Formula & Symmetry & System & Theory & Remark & Result \\
\hline
V & Im-3m & interstitial B, under 1 bar each of B2H6 and H2, if no compound forms & r2SCAN meta-GGA & this method missed its lab check on heats of solution; run without spin, though r2SCAN would give the crystal moments; beyond the dilute limit, so only a formal value & log10 of the equilibrium concentration of dissolved B in atoms per host atom at 100 °C 6.1; log10 of the equilibrium concentration of dissolved B in atoms per host atom at 400 °C 5.9; log10 of the equilibrium concentration of dissolved B in atoms per host atom at 800 °C 5.9 \\
Fe & Im-3m, cubic & bound vacancy–boron pair, ferromagnetic, equilibrium vacancy concentration, B2H6 and H2 at 1 bar each, assuming no compound formation & r2SCAN on rescaled RPBE geometries & not checked against measurements; this functional tends to overestimate metals' moments; beyond the dilute limit, so only a formal value & log10 of the equilibrium concentration of dissolved B in atoms per host atom at 400 °C 1.8; log10 of the equilibrium concentration of dissolved B in atoms per host atom at 800 °C 3.7 \\